At the LDA level, YMnFeAl2C in #47 (remark: doubtful: it includes the strain energy of another functional's geometry) shows a mixing energy relative to YMn2Al2C and YFe2Al2C in the P4/mmm structure of 4.523 meV per atom.